cobalt interstitial in amorphous Y2O3, charge state 0, averaged over cells by r2SCAN (remark: a learned potential made the glass) → Q_Bader(Co) at the initial minimum of the migration path 0.14 e, net spin moment at the initial site of the migration path 1 μB, first-neighbor distance of Co at the starting point of the migration path 1.84 angstrom, lattice strain energy of the amorphous network before the migration jump -1.25 eV
cobalt interstitial in amorphous Ta2O5, charge state +2, averaged over cells by r2SCAN (remark: a learned potential made the glass) → Q_Bader(Co) at the saddle point of the migration path 1.34 e, total spin moment at the transition state (TS) of the hop 3 μB, distance from Co to its nearest atom at the transition state of migration 1.91 angstrom, saddle-point strain energy of the amorphous network during migration 2.09 eV
bare Co(0001) slab, surface Co atom (bonded to 9 Co, and to C of the adsorbate; 0.1 Å above the adsorbate-free surface's top heavy atom; one of 3 alike) beside the adsorbed product of the step Mo(CO)6 → Mo(CO)5* + CO*, θ = 1.19 nm⁻² by r2SCAN on r2SCAN+rVV10 geometries (remark: the product may have lower forms) → Co Bader charge (ground state) 0.08 e, final-state Bader charge of Co, including the core-hole charge -0.03 e, local spin magnetic moment on Co in the ground state 1.63 μB, spin magnetic moment localised on the cobalt site with the core-level vacancy present 0.33 μB, difference between the highest and lowest initial-state Co 2p3/2 shifts of like atoms 0.05 eV